compound  space group  method  remark  energy of mixing ΔE_mix (reference states: Ba3SrO4 and Pb3SrO4, both in space group Pm-3m) [meV/atom]
ordered Ba0.5Sr0.5PbO2  P4/mmm, tetragonal  LDA  doubtful: the cell and its end members may not have kept one structure  -17.02
Ba2O4PbSr  P4/mmm, tetragonal  r2SCAN  doubtful: the cell and its end members may not have kept one structure  -12.68